Simulation summary

thermal ALD of MoSi2 on Si-terminated hexagonal MoSi2(10-11) from MoOCl4, then SiHCl3, then H2, doses: 10 Pa for 2 s then 100 Pa for 10 s then 100 Pa for 10 s, with 5 s purges / a mean-field microkinetic model on RPBE//rev-vdW-DF2 (worse than guessing on published processes) (remark: this model missed its lab check; some by-products' volatility is assumed; saturation is unsure, as dense layers rebuild the surface; etching; that may be false, as this functional puts deposition too far uphill; the amount may depend on the film's assumed reach) / net number of Mo atoms deposited per unit area per cycle at 200 °C -5.0 atoms/nm² / net number of Si atoms deposited per unit area per cycle at 200 °C -10 atoms/nm² / net number of Mo atoms deposited per unit area per cycle at 300 °C -5.0 atoms/nm² / net number of Si atoms deposited per unit area per cycle at 300 °C -10 atoms/nm² / net number of Mo atoms deposited per unit area per cycle at 400 °C -5.0 atoms/nm² / net number of Si atoms deposited per unit area per cycle at 400 °C -10 atoms/nm²